Computed values

tetragonal TiTaN₂ (space group I4₁/amd), Be diffusion via vacancies, alloy with ordered site occupancy, diffusing atom at a N lattice site, forming a pair with a missing N atom; PBEsol on r2SCAN geometries (remark: not checked against measurements; activation energies built on it missed their lab check); E_m along [010]: 2.62 eV; upper limit on the migration energy for diffusion in all three dimensions: 3.04 eV; energy of the highest solute–vacancy exchange transition state above the lowest-energy solute–vacancy pair: 1.94 eV
NbB2 (space group P6/mmm), Zn migration by the interstitial mechanism; RPBE on r2SCAN geometries (remark: not checked against measurements); E_m (3D): 3.30 eV; transition-state solution energy of Zn, highest saddle, vs. elemental bulk Zn: 10.70 eV; energy of the true interstitial relative to the lowest-energy configuration, in which it occupies a host site: 3.16 eV; diffusion barrier between interstitial sites, excluding paths that rest on a host atom's site: 0.14 eV
V2N (space group P-31m), Ti migration by the interstitial mechanism; HSE06 on r2SCAN geometries (remark: not checked against measurements; a lower path may be missing; a hybrid on so coarse a k-mesh is unreliable in a metal); E_m (3D): 1.86 eV
diffusion of the pair of substitutional Cu and a vacancy on Al sites along the Σ5 (310)[001] symmetric tilt grain boundary in L12 Al3Sc; RPBE (remark: not checked against measurements); E_m along [001]: 1.12 eV; E_m along [13̄0]: 2.01 eV; lowest activation energy for migration along the boundary minus that in the bulk: 0.12 eV; migration barrier in the easiest direction minus the bulk's, plus the segregation energy: -1.34 eV
IrSi (space group Pnma), Na migration by the vacancy mechanism, on Si's site, paired with a vacancy of Si, axes b < a < c; DFT-r2SCAN (remark: not checked against measurements; an upper bound; activation energies built on it missed their lab check); E_m along [010]: 1.91 eV; upper bound on E_m for in-plane migration in (001): 2.27 eV; upper limit on the migration energy for diffusion in all three dimensions: 2.56 eV; energy of the highest solute–vacancy exchange transition state above the lowest-energy solute–vacancy pair: 0.69 eV
hexagonal MoC (space group P6̄m2), Li diffusing interstitially; RPBE on r2SCAN geometries (remark: not checked against measurements); migration barrier within the (001) plane: 3.51 eV; upper limit on the migration energy for diffusion in all three dimensions: 4.44 eV; transition-state solution energy of Li, highest saddle, vs. elemental bulk Li: 6.01 eV
GaP, Co diffusing interstitially, path: the lowest for long-range travel, charge +1; DFT-HSE06 (remark: not checked against measurements); migration barrier: 0.65 eV
GaAs, vacancy-mediated S diffusion on the As sublattice, path: the lowest for long-range travel, charge -2; DFT-PBEsol; migration barrier: 2.40 eV
hexagonal VN (space group P6̄m2), Ga diffusion via vacancies, N-site substitutional–vacancy pair, vacancy also on the N site; optB86b-vdW on r2SCAN geometries (remark: not checked against measurements; a structure wasn't relaxed in its final electronic state; an upper bound; activation energies built on it missed their lab check); migration barrier within the (001) plane: 3.15 eV; upper limit on the migration energy for diffusion in all three dimensions: 4.34 eV; energy of the highest solute–vacancy exchange transition state above the lowest-energy solute–vacancy pair: 1.07 eV
cubic BAs (space group F-43m), Co migration by the interstitial mechanism, path: the lowest for long-range travel, charge 0; DFT-r2SCAN (remark: not checked against measurements); migration barrier: 1.42 eV; activation volume for migration (positive when the barrier increases with pressure): 4.2 Å3; dE_m/dε for in-plane biaxial strain, (001) plane (ε > 0 in tension, min. over orientations): -71 meV/%; maximum ∂E_m/∂ε_biax over orientations, (001) plane, tensile strain positive: -50 meV/%; min. dE_m/dε over orientations (uniaxial stress ∥ [110], tensile ε > 0): -58 meV/%; max. dE_m/dε over orientations (uniaxial stress ∥ [110], tensile ε > 0): 9 meV/%
hexagonal Os (space group P6₃/mmc), Zn diffusion via vacancies, Os-site substitutional–vacancy pair, vacancy also on the Os site; DFT-r2SCAN (remark: not checked against measurements); migration barrier within the (001) plane: 3.02 eV; upper limit on the migration energy for diffusion in all three dimensions: 3.10 eV; energy of the highest solute–vacancy exchange transition state above the lowest-energy solute–vacancy pair: 0.94 eV; vacancy–solute binding energy, positive for attraction: 0.44 eV
Ni3Si (space group Pm-3m), Ru migration by the interstitial mechanism; RPBE on r2SCAN geometries (remark: not checked against measurements; a lower path may be missing); migration barrier within the (001) plane: 0.95 eV; upper limit on the migration energy for diffusion in all three dimensions: 1.26 eV; transition-state solution energy of Ru, highest saddle, vs. elemental bulk Ru: 4.79 eV; diffusion barrier between interstitial sites, excluding paths that rest on a host atom's site: 1.18 eV
tetragonal MoSi₂ (space group I4/mmm), Cr diffusion via vacancies, Mo-site substitutional–vacancy pair, vacancy also on the Mo site; PBEsol on r2SCAN geometries (remark: not checked against measurements; an upper bound; activation energies built on it missed their lab check); migration barrier within the (001) plane: 6.25 eV; upper limit on the migration energy for diffusion in all three dimensions: 8.19 eV; energy of the highest solute–vacancy exchange transition state above the lowest-energy solute–vacancy pair: 5.61 eV
hexagonal WC (space group P6̄m2), Sb diffusion via vacancies, C-site substitutional–vacancy pair, vacancy also on the C site; optB86b-vdW on r2SCAN geometries (remark: not checked against measurements; activation energies built on it missed their lab check); migration barrier within the (001) plane: 3.92 eV; upper limit on the migration energy for diffusion in all three dimensions: 5.58 eV; energy of the highest solute–vacancy exchange transition state above the lowest-energy solute–vacancy pair: 3.92 eV
hexagonal HfB₂ (space group P6/mmm), Ni diffusing interstitially; RPBE on r2SCAN geometries (remark: not checked against measurements); migration barrier within the (001) plane: 2.12 eV; E_m (3D): 2.38 eV; energy of the true interstitial relative to the lowest-energy configuration, in which it occupies a host site: 1.96 eV; diffusion barrier between interstitial sites, excluding paths that rest on a host atom's site: 0.16 eV
tetragonal IrO₂ (space group P4₂/mnm), Be diffusing interstitially; PBEsol on r2SCAN geometries (remark: not checked against measurements); E_m along [001]: 0.93 eV; E_m (3D): 2.27 eV; transition-state solution energy of Be, highest saddle, vs. elemental bulk Be: -0.60 eV